Simulation summary

When a full inhibitor layer of pinacolborane (bound by HBpin → HBpin*) on bare TiN(100) slab (inhibitor coverage 2.2 nm⁻² (molecules), 1.78 nm² cell) is calculated with RPBE//r2SCAN+rVV10 (remark: r2SCAN+rVV10 missed its lab check on layers' densities and losses; its electronic state is in doubt), the mean ΔE_rxn per molecule is 0.30 eV.